{"compound": "Pt", "space_group": "Fm-3m", "system": "I_i, most stable site, I taken from I2 gas", "method": "RPBE on rescaled r2SCAN geometries", "remark": "not checked against measurements; run without spin, though r2SCAN would give the crystal moments; the small cell strains the interstitial, raising its energy", "E_sol (no ZPE) [eV]": 7.11, "solution energy with zero-point vibrational energy (ZPVE) evaluated at the r2SCAN level [eV]": 7.14}
{"compound": "Mo(110) surface with a 1/2 ML (2×1) oxygen overlayer in threefold sites", "system": "C atom (in C2H6In; bonded to 3 H and In; one of 2 alike) of the adsorbed product of the step InMe3 → InMe2* + Me*, coverage 0.89 per nm²", "method": "RPBE ΔSCF on r2SCAN+rVV10 geometries", "remark": "its lab check passed, but had no case like this; the product may have lower forms", "C 1s core-level binding energy (CLBE, Fermi-level reference, aligned to one measured peak) [eV]": 284.18}
{"compound": "rutile SnO2", "system": "Bi_Sn, charge 0, spin 1/2, about D2h symmetry, nucleus: Sn with 6 O at 2.06 to 2.07 Å, 5.73 Å from the atom with the most spin, mean of 8 alike", "method": "PBEsol on HSE06 geometries", "remark": "the isotropic part lacks core polarization", "isotropic ¹¹⁹Sn hyperfine coupling constant A_iso [MHz]": -106, "axial component b of the tin-119 hyperfine tensor (A∥ = A_iso + 2b) [MHz]": -0.34}
{"compound": "reaction Ti(CH3CH(CH3)O)4* → Ti(CH3CH(CH3)O)3(CH3C(CH3)O)* + H* on Si/Ti-terminated Ti5Si3(0001)", "method": "r2SCAN+rVV10//rev-vdW-DF2", "remark": "the same calculation in rev-vdW-DF2 missed its lab check; run without spin, with rev-vdW-DF2's change with spin added; the program warned about an electronic state", "transition-state energy relative to the adsorbed reactant [eV]": 0.69, "apparent activation energy relative to the gas-phase reactant [eV]": -3.39}
{"compound": "single rhodium adatom on a pseudomorphic cobalt monolayer on rhodium (111)", "method": "transition-state theory on RPBE with PBEsol's prefactor", "remark": "not checked against measurements; it's partly embedded in the top layer; the added element's arrangement is assumed; the prefactor is assumed, and may be tenfold off", "rate constant kex(25 °C) per path for exchange with a surface atom [s⁻¹]": 6.3, "rate constant kex(100 °C) per path for exchange with a surface atom [s⁻¹]": 1500, "rate constant kex(250 °C) per path for exchange with a surface atom [s⁻¹]": 730000, "rate constant kex(400 °C) per path for exchange with a surface atom [s⁻¹]": 2.3e+07}
{"compound": "TiN", "space_group": "Fm-3m", "system": "scandium diffusing by the vacancy mechanism, on Ti's site, paired with a vacancy of Ti", "method": "RPBE on r2SCAN geometries", "remark": "not checked against measurements", "solute–vacancy binding enthalpy at 0 K (positive when the pair is bound) [eV]": 0.02}
{"compound": "amorphous In-Zn oxide (In:Zn = 5:1)", "system": "Zn atom (bonded to 4 O at 1.97 to 2.04 Å), defect-free, quenched sample 3", "method": "r²SCAN", "remark": "such values missed their lab check; a learned potential made the glass", "⁶⁷Zn quadrupole coupling constant (C_Q) [MHz]": 16.5, "quadrupolar asymmetry parameter ηQ": 0.37}
{"compound": "amorphous phase of In-Ga-Zn-O with 4:1:1 cation stoichiometry", "system": "O atom (bonded to 3 In and 1 Zn at 2.06 to 2.22 Å), defect-free, quenched sample 5", "method": "HSE06 on r2SCAN geometries", "remark": "such values missed their lab check; a learned potential made the glass", "¹⁷O quadrupole coupling C_Q (eQV_zz/h) [MHz]": 2.75}